Simulation summary

WMoN2 in Pmm2 was studied in PBE, where its DOS near EF (about ±0.4 eV) equals 0.536 states/eV per atom, its G_VRH equals 131.0 GPa and its isotropic Young's modulus in the Voigt–Reuss–Hill (VRH) scheme equals 349.9 GPa.

NbTaHfC3 in No. 107 was studied in r²SCAN+D3(BJ), where its DOS near EF (about ±0.4 eV) equals 0.298 states/eV per atom.

Within r2SCAN, ZnTaB4 in No. 47 is found to have a DOS near EF (about ±0.4 eV) of 0.162 states/eV per atom.

Within PBEsol, B20 BeAu is found to have a DOS near EF (about ±0.4 eV) of 0.212 states/eV per atom.

Within MS2, Fe(Ni) (next to 1 Ge, 6 Ni and 6 Si) in ordered NiGe0.25Si0.75 in No. 146 (25% Fe doping) is found to have a DOS near EF (about ±0.4 eV) of 0.366 states/eV per atom.

Neutral Vac(Mo) in MoGeSi in No. 107 (supercell size: 27 atoms) was studied in PBEsol, where its DOS near EF (about ±0.4 eV) equals 0.182 states/eV per atom.

Neutral Vac(C) (next to 1 Mo and 3 Si) in MoHfSi2C4 in No. 156 (supercell size: 32 atoms) was studied in PBE (remark: doubtful), where its DOS near EF (about ±0.4 eV) equals 0.236 states/eV per atom.

beta-Sn in No. 141 was studied in PBE, where its DOS near EF (about ±0.4 eV) equals 0.499 states/eV per atom.

Within PBE, Al substituting for Si (site 2 of 5) in Si5CGe4 in R3m (1 in 15) is found to have a DOS near EF (about ±0.4 eV) of 0.123 states/eV per atom.

Within PW91, Bi(W) in W2TiTa in No. 10 (25% Bi doping) is found to have a DOS near EF (about ±0.4 eV) of 0.792 states/eV per atom.

Within r²SCAN+rVV10, neutral Vac(Se) (site 1 of 4) in W3NbSe8 in No. 25 (supercell size: 24 atoms) is found to have a DOS near EF (about ±0.4 eV) of 0.173 states/eV per atom.

RuO2 in Pa-3 was studied in PBE, where its DOS near EF (about ±0.4 eV) equals 0.491 states/eV per atom.

PtIrSi2 in No. 11 was studied in PBEsol, where its DOS near EF (about ±0.4 eV) equals 0.158 states/eV per atom.

ordered Ba0.5Ca0.5Sb2 in No. 6 was studied in PBEsol, where its DOS near EF (about ±0.4 eV) equals 0.291 states/eV per atom.

N(C) in CSi7 in No. 115 (1 out of 4) was studied in r2SCAN, where its DOS near EF (about ±0.4 eV) equals 0.085 states/eV per atom.

Within PBE, Al(Sn) in ordered Si0.5Sn0.5 in No. 166 (7.14% Al doping) (remark: doubtful) is found to have a DOS near EF (about ±0.4 eV) of 0.211 states/eV per atom.

Within LDA, Ti substituting for Cr in CuCr2Se4 in I41/amd (1 in 8) is found to have a DOS near EF (about ±0.4 eV) of 0.376 states/eV per atom, a degree of spin polarisation around EF of 47.67 %, a net magnetic moment of the simulation cell (spin only) of 18.1 μB and a largest local spin magnetic moment μ_spin of 2.524 μB.

Within PBEsol, PdPt3Ge2Si2 in Pm is found to have a DOS near EF (about ±0.4 eV) of 0.259 states/eV per atom and a ΔH_mix relative to Pt2GeSi (Pmn21) and Pd2GeSi (Pmn21) of -11.76 meV/atom.

Within LDA, B11 AgTi is found to have a DOS near EF (about ±0.4 eV) of 0.597 states/eV per atom.

Within PBEsol, neutral Vac(As) in BeGePAs in No. 160 (supercell size: 28 atoms) is found to have a DOS near EF (about ±0.4 eV) of 0.137 states/eV per atom.

Ni3S4 in No. 141 was studied in r2SCAN, where its DOS near EF (about ±0.4 eV) equals 0.562 states/eV per atom.

Within PBE+D3(BJ), SnPtS2Se2 in P-3m1 is found to have a DOS near EF (about ±0.4 eV) of 0.172 states/eV per atom.

N(O) in marcasite LiO2 (1 out of 16) was studied in PBE (remark: doubtful), where its DOS near EF (about ±0.4 eV) equals 0.483 states/eV per atom.

Within PBEsol, neutral Vac(Al) in hcp Al in No. 194 (supercell size: 48 atoms) (remark: doubtful) is found to have a DOS near EF (about ±0.4 eV) of 0.432 states/eV per atom.

MnP-type SnPd was studied in PBEsol, where its DOS near EF (about ±0.4 eV) equals 0.262 states/eV per atom.

Neutral Vac(Lu) in InLuLi2 in No. 225 (supercell size: 32 atoms) was studied in revPBE, where its DOS near EF (about ±0.4 eV) equals 0.327 states/eV per atom.

Cl(Se) (site 1 of 6) in WNbSSe3 in No. 6 (16.7% Cl doping) was studied in PBE+D3(BJ) (remark: doubtful), where its DOS near EF (about ±0.4 eV) equals 0.273 states/eV per atom.

Within PBEsol, HfTiCN in No. 160 is found to have a DOS near EF (about ±0.4 eV) of 0.277 states/eV per atom.

Ag(In) in BiAu2In in No. 187 (12.5% Ag doping) was studied in PBEsol, where its DOS near EF (about ±0.4 eV) equals 0.314 states/eV per atom.

A neutral Al-on-Ta antisite in TiTa2NbAl12 in Pmmm (32-atom cell) was studied in LAK (remark: doubtful: the average over energy may be far from the value at the Fermi level itself, and can even change the other way), where its DOS near EF (about ±0.4 eV) equals 0.273 states/eV per atom.

Ti3Hf2C2N3 in Cm was studied in PBE, where its DOS near EF (about ±0.4 eV) equals 0.303 states/eV per atom.

La(Ca) in In2CaSi2 in No. 99 (25% La doping) was studied in LDA, where its DOS near EF (about ±0.4 eV) equals 0.223 states/eV per atom.